DFT results

When BAsO3Se (space group R3, No. 146) is calculated with r2SCAN+rVV10, the density is 3.31 g cm⁻³, the energy relative to competing phases is 220 meV/atom and the cohesive energy is 4.83 eV atom⁻¹.